Calculated properties

BiY<sub>3</sub>O<sub>4</sub>Se<sub>2</sub> in Amm2, (010)-plane biaxial strain: -0.5% by DFT (r2SCAN) → mean electron mass 0.92 m_e
Ge<sub>2</sub>Al<sub>2</sub>O<sub>5</sub> in P-3m1 by DFT (r2SCAN) (remark: doubtful: the gap is so narrow that the bands may be crossed or inverted) → calculated smallest direct gap 0.593 eV